Computed values

Crystal, Symmetry, measured, Theory, Result
Zr6N7, #148, -, r2SCAN meta-GGA, density 6.47 g cm⁻³; energy above the convex hull of competing phases 9 meV/atom; cohesive energy per atom 7.07 eV per atom; total density of states (TDOS) at EF 0.24 per eV per atom
ZrTaC2, #166, -, DFT (PBEsol), density 10.47 g cm⁻³; energy above the convex hull of competing phases -18 meV/atom; total density of states (TDOS) at EF 0.28 per eV per atom
manganese aluminum boride MAB phase, -, -, DFT (PBEsol), density 5.94 g cm⁻³; energy above the convex hull of competing phases -79 meV/atom; total density of states (TDOS) at EF 0.38 per eV per atom
LiPt2, #166, -, rev-vdW-DF2, density 15.22 g cm⁻³; energy above the convex hull of competing phases 141 meV/atom; total density of states (TDOS) at EF 0.64 per eV per atom
Cu3Sn, I4/mmm, Cu3Sn (phase not stated): density = 8.9 g/cm³ (298 K), r2SCAN meta-GGA, density 9.17 g cm⁻³; energy above the convex hull of competing phases 68 meV/atom; cohesive energy per atom 3.67 eV per atom; total density of states (TDOS) at EF 0.22 per eV per atom
LiNiCr(PO4)2, #8, -, r2SCAN+U, density 3.94 g cm⁻³; energy above the convex hull of competing phases 13 meV/atom
CaSO4 (calcium sulfate), #92, "CaSO4 (Cmcm): cohesive energy = 2887.8 kJ/mol (298 K, standard enthalpy of atomisation); CaSO4 (anhydrite, Cmcm): density = 2970 kg/m³ (single crystal)", r2SCAN+rVV10, density 3.01 g cm⁻³; cohesive energy per atom 5.19 eV per atom
La2Be2O5 (lanthanum beryllate), #15, "density = 6.061 g/cm³ (monoclinic, single crystal, X-ray density, X-ray diffraction)", r2SCAN meta-GGA, density 6.07 g cm⁻³; energy above the convex hull of competing phases 10 meV/atom; cohesive energy per atom 6.66 eV per atom
Sr2LaO3, #12, -, r2SCAN+rVV10, density 5.92 g cm⁻³; energy above the convex hull of competing phases 32 meV/atom; cohesive energy per atom 5.82 eV per atom; total density of states (TDOS) at EF 0.18 per eV per atom
Cu2In3Al, P-4m2, -, r2SCAN meta-GGA, density 7.09 g cm⁻³; energy above the convex hull of competing phases 54 meV/atom; cohesive energy per atom 3.16 eV per atom; total density of states (TDOS) at EF 0.30 per eV per atom
CaO2 (calcium peroxide), #64, CaO2 (I4/mmm): density = 3.23 g/cm³, rev-vdW-DF2, density 3.17 g cm⁻³; energy above the convex hull of competing phases 33 meV/atom
KLaP2S6, #14, -, r2SCAN+rVV10, density 2.99 g cm⁻³; energy above the convex hull of competing phases -33 meV/atom; cohesive energy per atom 4.28 eV per atom
antiperovskite Sc3InB, Pm-3m, -, DFT (PBEsol), density 4.34 g cm⁻³; energy above the convex hull of competing phases 112 meV/atom; total density of states (TDOS) at EF 1.01 per eV per atom
Re3Ru2OsB9, #160, -, r2SCAN meta-GGA, density 12.19 g cm⁻³; energy above the convex hull of competing phases 72 meV/atom; cohesive energy per atom 6.94 eV per atom; total density of states (TDOS) at EF 0.25 per eV per atom
LaHfN2, #166, -, r2SCAN meta-GGA, density 10.04 g cm⁻³; energy above the convex hull of competing phases -9 meV/atom; cohesive energy per atom 6.77 eV per atom; total density of states (TDOS) at EF 0.27 per eV per atom
Ca3Fe5GaAs6, P1, -, r2SCAN meta-GGA, density 5.31 g cm⁻³; energy above the convex hull of competing phases 85 meV/atom; cohesive energy per atom 3.86 eV per atom
Ni2RhIr2, #71, -, r2SCAN meta-GGA, density 15.70 g cm⁻³; energy above the convex hull of competing phases 41 meV/atom; cohesive energy per atom 5.78 eV per atom; total density of states (TDOS) at EF 1.20 per eV per atom
Dy2IrAg, Fm-3m, -, r2SCAN meta-GGA, density 12.22 g cm⁻³; energy above the convex hull of competing phases 19 meV/atom; total density of states (TDOS) at EF 0.54 per eV per atom
Ba4SrFeOs2O12, #75, -, r2SCAN+U, density 7.30 g cm⁻³; energy above the convex hull of competing phases 31 meV/atom
GeSb2Te4 (GST124), #62, "GeSb2Te4 (stable, layered, R-3m): density = 6.467 g/cm³ (calculated from lattice parameters)", r2SCAN meta-GGA, density 5.91 g cm⁻³; energy above the convex hull of competing phases 44 meV/atom; cohesive energy per atom 2.65 eV per atom
HfTaN2, #123, -, r2SCAN meta-GGA, density 14.52 g cm⁻³; energy above the convex hull of competing phases 221 meV/atom; cohesive energy per atom 7.39 eV per atom; total density of states (TDOS) at EF 0.38 per eV per atom
In2B3Se3, #2, -, r2SCAN meta-GGA, density 2.83 g cm⁻³; energy above the convex hull of competing phases 75 meV/atom; cohesive energy per atom 4.23 eV per atom
Cs3NiO2(O2), P-1, -, r2SCAN+U, density 4.51 g cm⁻³; energy above the convex hull of competing phases 22 meV/atom
ZnGa2SiSb4, #82, -, r2SCAN+rVV10, density 5.38 g cm⁻³; energy above the convex hull of competing phases 28 meV/atom; cohesive energy per atom 3.06 eV per atom
Ga2OF4, #9, -, DFT (PBEsol), density 5.11 g cm⁻³; energy above the convex hull of competing phases 41 meV/atom
KAg3Au2, P6/mmm, -, r2SCAN meta-GGA, density 9.66 g cm⁻³; energy above the convex hull of competing phases 33 meV/atom; cohesive energy per atom 2.85 eV per atom; total density of states (TDOS) at EF 0.23 per eV per atom
Bi3Ti3O11, #201, -, r2SCAN meta-GGA, density 7.86 g cm⁻³; energy above the convex hull of competing phases 49 meV/atom; cohesive energy per atom 5.38 eV per atom; total density of states (TDOS) at EF 0.30 per eV per atom
ZnCoRhO4, P4122, -, r2SCAN meta-GGA, density 6.79 g cm⁻³; energy above the convex hull of competing phases 4 meV/atom; cohesive energy per atom 4.60 eV per atom
OsPS, #14, "density = 9.24 g/cm³ (arsenopyrite type, 298 K, X-ray density)", r2SCAN+rVV10, density 9.29 g cm⁻³; energy above the convex hull of competing phases 71 meV/atom; cohesive energy per atom 5.65 eV per atom
ScMgAl6, #225, -, r2SCAN meta-GGA, density 2.80 g cm⁻³; cohesive energy per atom 3.62 eV per atom; total density of states (TDOS) at EF 0.311 per eV per atom
K2NaCoF6, Fm-3m, -, r2SCAN+rVV10, density 3.50 g cm⁻³; cohesive energy per atom 4.15 eV per atom
K2Cu3O2Cl, #166, -, r2SCAN+rVV10, density 3.87 g cm⁻³; energy above the convex hull of competing phases 68 meV/atom; cohesive energy per atom 3.78 eV per atom